Calculated properties

[r2SCAN+rVV10] HfO2(-111) (monoclinic, fluorinated, F coverage 18.3 nm⁻²), N atom (bonded to H and 2 C, and to Hf of the surface) of intact adsorbed HNMe2, coverage = 0.76/nm2 (remark: the surface is metastable, as it has a lower form; a bond of the surface opens): length of the N–H bond = 1.02 Å, minimum N–C bond length = 1.48 Å, largest bond length d(N–C) = 1.49 Å, N–Hf bond length to the surface = 2.47 Å, z coordinate relative to the highest non-hydrogen atom of the slab without adsorbate = 0.4 Å